Calculated properties

[DFT-r2SCAN] Ga/Ta co-doped tetragonal Hf₀.₅Zr₀.₅O₂ (P42/nmc) with 6.25% Ga and 6.25% Ta on the cation sites, cell and ions relaxed to zero stress, single Hf₁₄Zr₁₄Ga₂Ta₂O₆₄ SQS cell (remark: the same calculation in r2SCAN+rVV10 missed its lab check; the tetragonal cell has distorted in this method): energy referenced to the polar Pca21 structure = 16.4 meV per formula unit